{"compound": "ε-iron carbide", "system": "point defect V_C⁰, 24-atom cell", "method": "HISS", "density of states within about 0.4 eV of the Fermi energy [states/eV per atom]": 0.233, "near-EF spin polarization [%]": -42.80, "total magnetization of the cell [μB]": 51.2, "largest single-site spin moment (m_max) [μB]": 3.096}
{"compound": "molybdenum mononitride (MoN)", "space_group": "P6_3/mmc", "method": "DFT (LDA)", "density of states within about 0.4 eV of the Fermi energy [states/eV per atom]": 0.421}
{"compound": "Bi3Se3O", "space_group": "P6_3/m", "system": "point defect V_Se⁰, 28-atom cell", "method": "DFT-PBEsol", "density of states within about 0.4 eV of the Fermi energy [states/eV per atom]": 0.286}
{"compound": "Pd2In3", "space_group": "P-3m1", "system": "Be substituting for Pd, 1 in 18", "method": "DFT-PBEsol", "density of states within about 0.4 eV of the Fermi energy [states/eV per atom]": 0.264}
{"compound": "D022 NbPd3", "space_group": "I4/mmm", "system": "point defect Ag_Pd (site 1 of 2), 1 in 27", "method": "r²SCAN+D3(BJ)-ATM", "density of states within about 0.4 eV of the Fermi energy [states/eV per atom]": 0.479}
{"compound": "YNi3Cu9", "space_group": "P-1", "system": "Pd substituting for Ni (next to 8 Cu and 2 Ni), 1 in 6", "method": "DFT-PBEsol", "density of states within about 0.4 eV of the Fermi energy [states/eV per atom]": 0.504}
{"compound": "Y8SnSb3Te4", "space_group": "R-3m", "system": "point defect V_Y⁰ (next to 3 Sb and 3 Te), 32-atom cell", "method": "DFT-r2SCAN", "density of states within about 0.4 eV of the Fermi energy [states/eV per atom]": 0.239}
{"compound": "Co2HfSi2", "space_group": "I4/mmm", "system": "Ti substituting for Hf, 1 in 5", "method": "r²SCAN+rVV10+SOC", "density of states within about 0.4 eV of the Fermi energy [states/eV per atom]": 0.487}